Calculated properties

formula	symmetry	case	functional	result
ordered In₀.₂₅Al₀.₇₅As₀.₅P₀.₅	C2, No. 5	-	PET-OMAD-S (machine-learned potential)	ω_max(Γ) of the simulation cell 424.6 cm^-1; InAl₃P₄–InAl₃As₄ mixing energy (I4̄2m endmembers as reference) 0.865 meV/atom
BiSb3Te6	Cm	sheet, 2 layers	PBE+D3(BJ)	average nearest-neighbor distance 3.026 angstrom; thickness excluding van der Waals radii 17.52 angstrom; mean layer spacing 10.07 angstrom